DFT results

Q: What does a collision-limit estimate on r2SCAN-D4//PBE0-D3(BJ) with Lindemann falloff give for the gas-phase reaction Al(CH3CH(CH2)CH3)2(EtCp) → Al(CH3CH(CH2)CH3)2 + EtCp (remark: not checked against measurements)?
A: The decadic logarithm of the maximum rate coefficient in s⁻¹ at 300 °C in 100 Pa of N₂ is -7.7.

Q: What does GGA-PBEsol give for polar orthorhombic (Pca21) HfO₂ with Y on 6.25% of the cation sites and Ta on 6.25% of the cation sites (stress-free, one quasi-random Hf28Y2Ta2O64 cell, single domain, axis 1 the long one and 3 along the polarization as counted from fluorite) (remark: not checked against measurements)?
A: The piezoelectric strain constant d33 is -2.1 pm/V, the piezoelectric strain constant d31 is -2.8 pm/V, the piezoelectric strain constant d32 is -1.8 pm/V, the piezoelectric strain constant d15 is -2.5 pm/V, the piezoelectric strain constant d24 is 8.0 pm/V and the effective piezoelectric coefficient d33,f of a clamped film along c is -3.60 pm/V.

Q: What does ωB97X-D3(BJ) give for gaseous SiH3(OCH2CF3)⁻ (doublet, anion of: (2,2,2-trifluoroethoxy)silane) (remark: the ion is at best metastable)?
A: The maximum Hirshfeld spin population on a single terminal H atom bonded to the central Si is 0.13 and the Hirshfeld spin population on the 2,2,2-trifluoroethoxo ligand is 0.19.

Task: estimate the PBEsol ΔSCF on r2SCAN+rVV10 geometries result for an Al atom (in C2H6AlCl; bonded to 2 C and Cl, and to 2 Si and 2 Ti of the surface) of reacted AlMe2Cl (inserted into a surface bond) on bare C54-phase TiSi₂(001) (coverage 0.64 per nm²) (remark: its lab check passed, but had no case like this; the thin slab distorts; the surface is metastable, as it has a lower form; its calibration, in a metal, may not carry over; other products may be lower).
Answer: binding energy E_b of the aluminum 2p3/2 level with respect to the Fermi energy after calibration to one experimental line 73.62 eV

Q: What does HSE06-D3(BJ)//r2SCAN+rVV10 give for the reaction GeH2* → Ge* + H2(g) (elimination from an adsorbed fragment; the group's H leaves with one of its own H atoms) bridging neighbouring atoms of two dimers in one row (Si and Si) on clean Si(001)-(2×1) apart from the reaction site (2.36 nm² cell) (remark: not checked against measurements; a state with two lone dangling bonds may have a lower, spin-polarized form)?
A: The reaction energy with products at infinite separation is 0.67 eV and the pre-desorption reaction energy (to adsorbed products) is 1.19 eV.

Task: estimate the rev-vdW-DF2//r2SCAN+rVV10 result for the reaction Hf(NMe2)4 → Hf(NMe2)3* + NMe2* (Hf(NMe2)4 = tetrakis(dimethylamido)hafnium) at a full inhibitor layer of methanethiol (bound by MeSH → CH3S* + ½ H2; 6.3 per nm²) on Ru(0001) (clean surface) (1.57 nm² cell) (remark: not checked against measurements; an unconfirmed saddle; the inhibitors move aside, over an unknown barrier).
Answer: transition-state energy relative to the separated reactants 1.92 eV, activation energy E_a referenced to the adsorbed state 2.50 eV and shift of the transition-state energy by the inhibitor, inhibited less uninhibited surface, each at its best site 4.48 eV

Task: estimate the r2SCAN+rVV10 result for a gain peak (mostly the symmetric N-H stretch of hydrogen-bonded NH2 bonded to two Si) in the infrared difference spectrum (after less before, reacting groups only, field normal to the surface, 20 cm-1 line width) of the step N-MoCl4* + NH3 → N-MoCl3(NH2)* + HCl (earlier: MoCl5 binds at N-H and loses Cl as HCl; one surface proton had also moved) on β-Si₃N₄(0001) with surface densities of 6.0 nm⁻² for NH₂ and 6.0 nm⁻² for NH (1.5 nm² cell) (remark: not checked against measurements; the product may have lower forms).
Answer: IR intensity gain per cell, expressed as a single line of equal peak height 200 km/mol

Q: What does B2GP-PLYP-D3(BJ)//ωB97X-D3(BJ) give for the gas-phase dissociative ionization e⁻ + As(tBu)Cl2 → As(tBu)Cl⁺ + Cl + 2 e⁻ (remark: not checked against measurements)?
A: The 0 K thermochemical threshold energy is 11.15 eV.

Task: estimate the RPBE//PBE0-D3(BJ) result for the gas-phase reaction Al(CH3)2Cp → Al(CH3) + cyclo[CH(CH3)CHCHCHCH] (remark: not checked against measurements).
Answer: ΔH_rxn at 298 K 194.4 kJ/mol

Task: estimate the r2SCAN+rVV10 result for HfO₂ in the tetragonal P42/nmc structure with Be replacing 3.12% of the cations, charge-balanced by vacancies on 1.56% of the O sites (clamped to the polar phase's (001) plane at -2% biaxial strain, in its own lowest orientation, one quasi-random Hf31BeO63 cell) (remark: the tetragonal cell is distorted, and is tetragonal only on average).
Answer: theoretical density 10.539 g/cm3 and ω_eff of the polar phonons 247 cm^-1

Task: estimate the r2SCAN + Boltzmann transport with electron-phonon scattering result for trigonal palladium telluride (PdTe₂) [P-3m1, No. 164] (remark: this method missed its lab check on Hall coefficients for a constant mean free path; without dispersion, so weakly bound layers or chains may lie too far apart).
Answer: ordinary Hall coefficient R_0 at 295 K in a weak field parallel to a (negative for electron-like carriers) -2.73 ×10⁻¹⁰ m³/C, weak-field ordinary Hall constant at 295 K for a c-axis field (positive if hole-like) -2.94 ×10⁻¹⁰ m³/C, direction-averaged ordinary low-field Hall coefficient R_H at 295 K (negative for electrons) -2.80 ×10⁻¹⁰ m³/C and phonon-limited Hall mobility at 295 K from direction-averaged transport coefficients 12 cm² V⁻¹ s⁻¹

Task: estimate the PBEsol on rescaled r2SCAN geometries result for an isolated [111] nanowire with a diameter of 0.59 nm, made of cubic cobalt silicide (CoSi) [P2₁3, No. 198] (20 atoms per repeat, as Co10Si10) (remark: this method missed its lab check on elements' work functions).
Answer: work function 4.54 eV

Task: estimate the harmonic transition-state theory on optB88-vdW//rev-vdW-DF2 result for *W((CH₃)₃CN)2 → *W((CH₃)₃CN) + *(CH₃)₃CN over W(110) (remark: the same calculation in rev-vdW-DF2 missed its lab check on barriers; no saddle, and the path may rise further).
Answer: log₁₀ of the forward rate constant k_f (s⁻¹) at 200 °C 3.6, log₁₀ of the forward rate constant k_f (s⁻¹) at 300 °C 5.2 and log₁₀ of the forward rate constant k_f (s⁻¹) at 400 °C 6.3

Task: estimate the PBEsol on HSE06 geometries result for C on O's site next to Sn on Si's site in α-quartz SiO2 [P3221] (charge +1, spin 1/2, about C1 symmetry, nucleus: O with 1 C at 1.42 Å, 1 Si at 1.70 Å and 1 Sn at 2.30 Å, part of the defect, 1.42 Å from the atom with the most spin) (remark: this charge is never the stable one).
Answer: ¹⁷O isotropic hyperfine coupling constant 2.08 MHz, uniaxial hyperfine constant b of the oxygen-17 nucleus (A∥ = a + 2b) -9.36 MHz, ¹⁷O NQCC -8.22 MHz and spin density integrated over the atom's Voronoi cell 0.059 electrons

Q: What does PBEsol on r2SCAN geometries give for the model's 2 W atoms bonded to five W and three O in the electrode in a stack of amorphous Al₂O₃ sandwiched between W(110) electrodes with 6.2 additional O atoms/nm² (remark: atoms' shifts narrowly missed their lab check; one small model of the interface; the stack has a lower, rebuilt form)?
A: The mean initial-state W 4f CLS relative to the average BE in the electrode interior is 0.65 eV, the minimum W 4f initial-state CLS with respect to the average line position in the electrode interior is 0.64 eV and the upper end of the range of initial-state W 4f XPS shifts relative to the mean line within the electrode is 0.66 eV.

Q: What does r2SCAN on r2SCAN+rVV10 geometries give for a surface O atom (bonded to 3 Al; 3.0 Å below the adsorbate-free surface's top heavy atom) beside reacted SiMeCl3 (split into CH3Cl2Si (on O) and Cl (with no bond to the surface)) on Al₂O₃ (amorphous, 7.2 surface OH per nm²) (coverage 0.90 per nm²) (remark: one small patch, and a learned potential made the glass; the surface is metastable, as it has a lower form; other products may be lower)?
A: The Bader charge on O in the ground state is -1.66 e and the atoms-in-molecules (AIM) charge on O with the core vacancy present and its charge counted is -0.93 e.